Calculated properties

| crystal | system | functional | remark | impurity segregation energy with respect to a substitutional lattice site in bulk TiSi2 (negative if bound) [eV] |
|---|---|---|---|---|
| TiSi2 (Strukturbericht C54), (113) twin boundary, Mn on Si site | substituting on the most compressed Si site, one solute atom per 0.72 nm², with a the shortest axis and c the longest | r2SCAN | not checked against measurements | -0.42 |